{"compound": "unsupported 8-cation-layer (100) slab cleaved from ferroelectric o-ZrO₂ (Pca21)", "system": "polar axis c, in-plane lattice relaxed, with areas as cut, bare", "method": "r2SCAN+rVV10", "remark": "not checked against measurements; the film left that phase as it relaxed, and what it became depends on the search", "slab energy in excess of the bulk crystal divided by the total area of both surfaces [J m⁻²]": 1.439, "energy difference E − Em (m: bulk monoclinic P21/c phase) [meV per cation]": 323.8, "absolute electrostatic potential energy difference between the vacuum regions on either side of the slab [eV]": 0.00}
{"compound": "SiOCH, modeled as methylated amorphous SiO₂ with 2.8 Si-CH₃ and 1.4 OH per nm²", "system": "reaction O-H* + Ta(NMe2)5 → O-Ta(NMe2)4* + HNMe2 (Ta(NMe2)5 = pentakis(dimethylamido)tantalum), 1.45 nm² cell, gas at 10 Pa", "method": "transition-state theory on rev-vdW-DF2//r2SCAN+rVV10", "remark": "this method missed its lab check on sticking probabilities; one patch of a glass that a learned potential made; the slab may have a lower form", "lg(r_net / s⁻¹) per site, competing pathways excluded, T = 150 °C": 4.1, "lg(r_net / s⁻¹) per site, competing pathways excluded, T = 250 °C": 4.0, "lg(r_net / s⁻¹) per site, competing pathways excluded, T = 350 °C": 3.9, "lg(r_net / s⁻¹) per site, competing pathways excluded, T = 450 °C": 3.4}
{"compound": "the gas-phase ion-pair formation e⁻ + PtOF2 → PtOF⁺ + F⁻ + e⁻", "method": "ωB97M-V//ωB97X-D3(BJ)", "remark": "not checked against measurements", "thermochemical reaction threshold ΔE(0 K) [eV]": 10.19}
{"compound": "gas-phase reaction Hf(MeCp)(NMe2)3 → Hf(MeCp)(NMe2)2 + NMe2", "method": "PBE0-D3(BJ)", "Hf-L bond length in the reactant (L = leaving ligand, bound through N) [angstrom]": 2.050, "total Mayer-Wiberg bond order to the leaving ligand": 0.93, "k_rel (relaxed force constant) of the bond undergoing dissociation [N/m]": 276, "atoms-in-molecules (AIM) charge on the leaving ligand in the reactant [e]": -0.61, "electronic dissociation energy to unrelaxed fragments [kJ mol⁻¹]": 392}